Computed values

Q: What does r2SCAN give for diffusion of interstitial B in Si2Zr (Cmcm, orthorhombic) (at rest B takes a site of Si and pushes that atom out, at the highest saddle for diffusion within the (010) plane, B next to 2 Si and 1 Zr, host Si displaced off the lattice sites)?
A: The vibrational energy ħω of B in the fixed host (lower of two modes across the path) is 45 meV and the vibrational energy ħω of B in the fixed host (higher of two modes across the path) is 95 meV.